When gaseous Sc(NHMe)3 (name: tris(methylamido)scandium) is calculated with PBE0-D3(BJ)//ωB97X-D3(BJ) (remark: not checked against measurements; the ion is at best metastable), the adiabatic electron affinity is 0.14 eV and the anion vertical detachment energy is 0.49 eV.
We ran ωB97M-V/SMD//B3LYP-D4 on the cleavage of the Ta–O bond by HF in water for the TaO(OH)2-OTaO(OH)2 cluster model of Ta2O5 (4 extra explicit H2O, [etchant] = 1 M, incoming ligand coordinates to the metal first) (remark: this method missed its lab check; the vibrations don't confirm a saddle; the metal has fewer neighbors than in many solids, so may react far more easily than its film; the metal may hold too few waters; ωB97M-V's barriers on metals are below measured ones; forms with a further bridge, which can be much lower, were left out) and found that its Gibbs energy barrier at 25 °C (largest rise from the reactants or any minimum reached first) is 66.3 kJ/mol and its log10 of the Eyring rate per bond in s⁻¹ (25 °C, 1 mol/L of etchant) is 1.2.
When platinum dialuminide [Fm-3m, no. 225] (fluorite structure, P = 8 GPa, (001)[110] shear, remaining stress components relaxed, shear stress and strain measured from the hydrostatically compressed reference) is calculated with DFT-r2SCAN (remark: past the first instability in r2SCAN), the true shear stress (at 10.5% shear strain) is 4.93 GPa, the true shear stress (at 14% shear strain) is 6.06 GPa, the true shear stress (at 17.5% shear strain) is 6.73 GPa, the true shear stress (at 21% shear strain) is 7.39 GPa, the true shear stress (at 24.5% shear strain) is 7.99 GPa and the true shear stress (at 28% shear strain) is 8.55 GPa.
When the reaction N-H* + InCl3 → N-InCl2* + HCl (first ligand exchange) on β-phase Si3N4(0001) at coverages of 6.0 NH2 nm⁻² and 6.0 NH nm⁻² (1.50 nm² surface cell) is calculated with r²SCAN+rVV10, the zero-point correction to the activation barrier (from the adsorbed state) is -0.11 eV, the zero-point correction to the transition-state energy (relative to the separated reactants) is -0.05 eV, the zero-point correction to the adsorption energy before reaction is 0.06 eV and the zero-point correction to the reaction energy (from the separated reactants to the separated products) is -0.15 eV.
When the vacancy-hydrogen pair (Va_Te–H_i) in cadmium telluride (q = +1) is calculated with DFT-r2SCAN (remark: such values missed their lab check, which had only other elements), the initial-state Cd 3d binding-energy shift from the perfect crystal (mean over 2 atoms 2.2 Å from the defect's centre) is 0.37 eV, the initial-state Cd 3d binding-energy shift from the perfect crystal (mean over 2 atoms 3.9 Å from the defect's centre) is 0.65 eV, the initial-state Te 3d binding-energy shift from the perfect crystal (mean over 3 atoms 4.2 Å from the defect's centre) is 0.20 eV, the initial-state Te 3d binding-energy shift from the perfect crystal (one atom 4.3 Å from the defect's centre, the lower in value of 2 sorts there) is 0.20 eV, the initial-state Te 3d binding-energy shift from the perfect crystal (mean over 2 atoms 4.3 Å from the defect's centre, the higher in value of 2 sorts there) is 0.30 eV and the initial-state Te 3d binding-energy shift from the perfect crystal (mean over 2 atoms 4.7 Å from the defect's centre) is 0.35 eV.
When the tin-nitrogen pair (Sn_Hf–N_i) in monoclinic hafnia (charge 0, spin 1/2, about C1 symmetry, nucleus: Hf with 7 O at 2.10 to 2.26 Å and 1 N at 2.25 Å, 2.25 Å from the atom with the most spin) is calculated with DFT-HSE06, the net spin on the atom (in its Voronoi cell) is 0.004 electrons and the net d spin on the atom (in its PAW sphere) is 0.002 electrons.
When the lithium-magnesium pair (Li_Ga–Mg_Ga) in gallium nitride (M_tot = 2 μ_B at q = +1, M_tot = 1 μ_B at q = 0) is calculated with DD-r²SCAN (remark: the same atoms are lower as another defect; such values missed their lab check), the vertical emission energy if radiative (electron capture at charge +1) is 1.82 eV and the vertical photoionization energy (hole release from charge +1) is 1.87 eV.
When C on N's site next to Zr on Al's site in wurtzite AlN [P63mc] (charge +1, spin 1/2, about C3v symmetry, nucleus: N with 4 Al at 1.89 to 1.90 Å, 2.94 Å from the atom with the most spin, mean of 3 alike) is calculated with DD-PBE0 on HSE06 geometries, the isotropic ¹⁴N hyperfine coupling a is 5.12 MHz, the axial ¹⁴N hyperfine coupling b (A∥ = a + 2b) is 2.87 MHz and the net spin on the atom (in its Voronoi cell) is 0.051 electrons.
When La substituted at the W position in non-crystalline W2C (site-averaged) is calculated with DFT-r2SCAN (remark: a learned potential made the glass), the Bader charge of La is 1.22 e, the Bader volume of La is 17.7 Å³, the magnetic moment of La is 0 μB and the distance from La to its nearest atom is 2.51 Å.
When an O vacancy decorated with 2 H atoms in the interfacial region of Al2O3 on cation-terminated In0.5Ga0.5As(001) (0.1 Å into In0.5Ga0.5As from interface 1 (cation-terminated top (001) face of In0.5Ga0.5As, in contact with Al2O3)) is calculated with DFT-r2SCAN (remark: one site in one model; a metastable level in HSE06; the passivant doesn't stay bonded at the defect; the same calculation in HSE06 missed its lab check), the transition level above valence band of In0.5Ga0.5As (+4/+3) is 0.02 eV.
When an O atom (neighbours Ga at 1.81 Å (which has 4 O), Ga at 1.90 Å (3 O), Zn at 1.96 Å (4 O); 3.1 Å from the defect) at an O vacancy (charge 0; the missing O was bonded to 3 Ga; nearest metals Ga at 1.5 Å, Ga at 1.5 Å, Ga at 2.4 Å, Ga at 2.9 Å and Ga at 3.3 Å) in amorphous Ga-Zn-O with Ga:Zn = 5:1 is calculated with DFT-r2SCAN (remark: such values missed their lab check; a learned potential made the glass), the quadrupole coupling C_Q of ¹⁷O is 5.43 MHz and the field-gradient asymmetry η is 0.38.
When the zirconium-hydrogen pair (Zr_Y–H_i) in cubic yttria [Ia-3, no. 206] (defect charge 0, at the Y position coordinated by 6 oxygen atoms at 2.28 Å) is calculated with DFT-r2SCAN, the Bader charge of O (one atom 0.9 Å from the defect's centre) is -1.42 e, the Bader charge of Y (one atom 2.0 Å from the defect's centre) is 2.19 e, the Bader charge of O (one atom 2.4 Å from the defect's centre) is -1.44 e, the Bader charge of Y (one atom 2.5 Å from the defect's centre) is 2.20 e, the Bader charge of O (mean over 3 atoms 2.8 Å from the defect's centre) is -1.45 e and the Bader charge of O (one atom 3.3 Å from the defect's centre) is -1.44 e.
We ran HISS on hydrogen at an interstitial site (H_i) in c-boron nitride (M_tot = 0 μ_B at q = +1, M_tot = 1 μ_B at q = 0) (remark: such values missed their lab check) and found that its vertical emission energy if radiative (electron capture at charge +1) is 1.15 eV, its vertical photoionization energy (electron release from charge 0) is 3.14 eV, its vertical emission energy if radiative (hole capture at charge 0) is 3.52 eV and its vertical photoionization energy (hole release from charge +1) is 5.50 eV.
We ran rev-vdW-DF2 on the band of the bend of OH bonded to Ru and Si (mixed with the rock of CH3 bonded to C; one mode per cell) at the reacting site after the step O-H* + Ru(EtCp)(dmpd) → O-Ru(dmpd)* + EtCpH (dmpd = 2,4-dimethylpentadienyl) on α-cristobalite SiO2(101) with 4.9 single silanols per nm² (1.6 nm² cell) (remark: not checked against measurements; the product may have lower forms) and found that its infrared intensity (per cell, field normal to the surface) is 16 km/mol.
We ran DFT-PBEsol on anatase-type TiO2 with 4 substitutional Sb and 1 vacancy, all on the Ti sublattice, per 12-formula-unit cell (lowest-energy config. found, stress = 0, SG P1, ideal anatase axes, a ≤ b, single domain, const. strain, T = 0 K) (remark: the same calculation in r2SCAN+rVV10 missed its lab check) and found that its mean static permittivity is 21.1, its static permittivity along a is 25.7, its static permittivity along b is 21.3 and its static permittivity along c is 16.2.
We ran LAK on r²SCAN geometries on an O atom (bonded to 2 In and 2 Zn; 2.93 Å from the defect) at an O vacancy (charge 0; the missing O was bonded to 4 Zn; nearest metals Zn at 1.5 Å, Zn at 1.6 Å, Zn at 1.7 Å, Zn at 2.9 Å and Zn at 3.2 Å) in a-InGaZnO (In:Ga:Zn = 5:1:6) (remark: such values missed their lab check; a learned potential made the glass) and found that its quadrupole coupling C_Q of ¹⁷O is -1.63 MHz.
When wurtzite-type Al0.67Sc0.33N with zinc substituted on 2.08% and hafnium on 2.08% of the cation sites (zero stress, one Al30Sc16HfZnN48 SQS supercell, best unconstrained minimum-energy path found for switching 48 f.u.) is calculated with HSE06 on r²SCAN+rVV10 geometries (remark: not checked against measurements; its saddle is one of uniform reversal), the switching barrier is 65.7 meV per formula unit.
When one triplet O2 molecule in Ta3N5 (amorphous) (at rest in the lowest-energy site of one cell, centered 2.27 Å from the nearest atom of the pristine glass, shortest contact O–Ta 2.28 Å) is calculated with r²SCAN+rVV10 (remark: a learned potential made the glass; the search can miss sites where the gas takes an electron or reacts; for the intact gas, which may also react with the glass; the gas is partly an ion, which semilocal DFT favours; some of the gas's spin passes to the glass), the harmonic wavenumber of the guest with the glass held still (highest mode) is 1220 cm-1, the harmonic wavenumber of the guest with the glass held still (2nd highest mode) is 410 cm-1, the harmonic wavenumber of the guest with the glass held still (3rd highest mode) is 300 cm-1, the harmonic wavenumber of the guest with the glass held still (4th highest mode) is 260 cm-1, the harmonic wavenumber of the guest with the glass held still (5th highest mode) is 200 cm-1 and the harmonic wavenumber of the guest with the glass held still (6th highest mode) is 190 cm-1.
We ran binary-encounter-Bethe (BEB) theory on Hartree-Fock orbitals with an ωB97M-V threshold on gaseous SbMe2 (name: dimethylantimony) (remark: this method missed its lab check) and found that its peak total electron-impact ionization cross section is 11.1 Å².
We ran r²SCAN+rVV10 on a Cl atom (in Cl4Si2; bonded to Si; one of 4 alike) of the adsorbed product of the step O-H* + O-Si(SiCl3)Cl2* → (O)2Si(SiCl3)Cl* + HCl (earlier: Si2Cl6 binds at O-H and loses Cl as HCl; SiCl3 = trichlorosilyl) on (OH + H)/Si(100)-(2×1) (one pair per dimer, all OH on one side of the row) (surface concentration Γ = 0.85 nm⁻²) (remark: the surface is metastable, as it has a lower form; the product may have lower forms) and found that its bond length Cl-Si is 2.04 Å and its height above the adsorbate-free surface's top heavy atom is 4.0 Å.
We ran r²SCAN+rVV10 on hydroxylated α-Al2O3(0001) at 15.3 bridging OH per 100 Å², after replacing 10.2 OH per 100 Å² by Br (surface unit cell of 1.37 nm²) (remark: a rebuilt layer, which a real surface needn't reach; from a provisional projection) and found that its mean ICOHP of the intact back bonds to O after the modification (surface Al bonded to 1 Br of the added atoms) is -5.15 eV.
We ran r²SCAN + harmonic transition-state theory on a Si dangling bond with three Si back-bonds in the near-interface region of Si(001) covered by HfO2 (0.7 Å into the Si from interface 2, the lower (001) face of Si against HfO2, total charge 0, reaction: Si-H + HF → Si-F + H2) (remark: one path at one site in one model; only H's modes are counted, with one too many at the saddle; no tunnelling; not checked against measurements) and found that its kinetic isotope effect on the forward rate, hydrogen over deuterium (at 125 °C) is 2.1, its kinetic isotope effect on the forward rate, hydrogen over deuterium (at 400 °C) is 1.5, its kinetic isotope effect on the reverse rate, hydrogen over deuterium (at 125 °C) is 1.4 and its kinetic isotope effect on the reverse rate, hydrogen over deuterium (at 400 °C) is 1.4.
We ran B3LYP-D4/C-PCM on the aqueous cleavage of the Si-Si bond of SiH(OSiH3)(SiH3)-SiH3 (a cluster model of silicon's native oxide) by HF2⁻ with NH4⁺ (3 additional explicit water molecules, 1 M preassociated etchant, associative pathway) (remark: this method missed its lab check; B3LYP-D4 and ωB97M-V disagree, so the saddle may be misplaced) and found that its Gibbs energy rise at 25 °C (between the two points that set ωB97M-V's barrier) is 110.0 kJ/mol.
We ran DFT-r2SCAN on a Ga atom (bonded to 4 O; 3.09 Å from the defect) at an O vacancy with one H 4.0 Å away (charge -1; as H on metal; the missing O was bonded to 1 Ga and 2 Zn; the metals nearest to the vacant site are Zn at 1.4 Å, Zn at 1.7 Å, Ga at 2.1 Å, Ga at 3.1 Å and Zn at 3.2 Å) in amorphous Ga-Zn-O with Ga:Zn = 1:2 (remark: not checked against measurements; a learned potential made the glass; metals trap two of the electrons, and in HSE06 such forms are almost never as stable as charge +1; without the cell's charged background, about 0.2 eV higher per unit of positive charge; with the core hole its sign may differ) and found that its initial-state Ga 1s binding-energy shift (relative to its element's mean in the defect-free film) is -0.15 eV and its initial-state Ga 1s binding-energy shift (relative to the same atom without the defect) is 0.05 eV.
We ran HSE06-D3(BJ)//r²SCAN+rVV10 on the ligand transfer F* + AlCl(CH3)2 → Cl* + AlF(CH3)2, which hands Cl to a top Al atom (originally bonded to 6 F; already with 2 Cl in place of as many F) on 6-coordinate surface site on α-AlF3(01-12) (surface unit cell of 1.92 nm²) (remark: not checked against measurements; the ligand ends on another atom) and found that its reaction energy (from the separated reactants to the separated products) is 0.11 eV.
We ran r²SCAN+rVV10 on rescaled PBEsol geometries on magnesium as a solute on the (111) face of copper [Fm-3m, no. 225] (referenced to magnesium replacing a surface-layer copper atom in the middle of the terrace, one solute per 7.6 Å of step, on unreconstructed vicinal (332) with terraces of width 11.7 Å and close-packed B steps exposing triangular microfacets) (remark: not checked against measurements) and found that its site energy (in place of a step-edge Cu atom) is -0.24 eV, its site energy (in place of a top-layer Cu atom at the step's foot) is 0.51 eV, its site energy (attached to the step as an adatom, with the extra Cu atom at the bulk's energy) is -0.09 eV and its site energy (as an adatom on the terrace, with the extra Cu atom at the bulk's energy) is 0.38 eV.
When the O3* → O2* + O* step on ruthenium(10-15) carrying 2.4 preadsorbed N,N'-dimethylacetamidinate (Me-amd) ligands per nm² (1.69 nm² cell, Me-amd: N,N'-dimethylacetamidinate) is calculated with optB88-vdW//rev-vdW-DF2 (remark: the same calculation in rev-vdW-DF2 missed its lab check on clean surfaces' barriers; an adsorbed state may be short-lived; it may split as it lands; no saddle, as the path falls straight to the products; a reactant or product has no intact minimum), the energy of the proposed path's top above the separately adsorbed products is 2.87 eV.
When Si–Si bond scission in SiH(OH)2-SiH3 (Si cluster model) by aqueous F⁻ in the presence of NH4⁺ (with 3 extra waters treated explicitly, 1 mol L⁻¹ preassembled etchant, via an associative path other than the lowest path identified) is calculated with DLPNO-CCSD(T)/CBS//B3LYP-D4 plus ωB97M-V/SMD solvation (remark: this method missed its lab check), the Gibbs energy barrier at 25 °C (largest rise from the reactants or any minimum reached first) is 57.3 kJ/mol.
We ran DFT-r2SCAN on an O atom (bonded to 1 Ga and 3 Zn; 3.16 Å from the defect) at an O vacancy holding one H (charge +1; as H on metal; the missing O was bonded to 4 Zn; nearest metals Zn at 1.8 Å, Zn at 2.1 Å, Zn at 2.7 Å, Zn at 2.8 Å and Ga at 3.5 Å) in amorphous In-Ga-Zn oxide (In:Ga:Zn = 1:3:6) (remark: not checked against measurements; a learned potential made the glass; without the cell's charged background, about 0.2 eV higher per unit of positive charge; with the core hole its sign may differ) and found that its initial-state O 1s binding-energy shift (relative to its element's mean in the defect-free film) is 0.44 eV and its initial-state O 1s binding-energy shift (relative to the same atom without the defect) is 0.07 eV.
When WO(CH3)3Cl + Al(CH3)3 → WO(CH3)4 + Al(CH3)2Cl (gas-phase ligand exchange) is calculated with ωB97M-V//ωB97X-D3(BJ) (remark: not checked against measurements; the saddle lies below the separated products), the activation enthalpy at 298 K (from separated reactants, singlet path) is -48.3 kJ/mol.
When a freestanding (011)-oriented monoclinic Hf0.5Zr0.5O2 (P21/c) thin film with a thickness of 8 cation layers (alternating Hf/Zr layers, coverage of 1 HF per 38 Å² surface cell on each side) is calculated with PBEsol on r²SCAN+rVV10 geometries (remark: not checked against measurements), the surface energy (mean of both faces, relative to the crystal and free HF at 0 K) is 0.42 J/m2, the energy relative to the bulk monoclinic (P21/c) phase and free HF at 0 K is 122.3 meV per cation and the energy change from the bare film (per HF taken up, negative if favorable) is -2.679 eV.
We ran HISS on vanadium replacing gallium in beta-gallium(III) oxide [C2/m, no. 12] (Ga sublattice position coordinated by 6 O atoms, mean separation 2.00 Å, total spin magnetization 1 μB (charge state +1), 2 μB (charge state 0)) and found that its mass-weighted displacement ΔQ between the charge states (+1/0) is 1.46 amu^½ Å and its largest displacement of an atom between the charge states (+1/0) is 0.13 Å.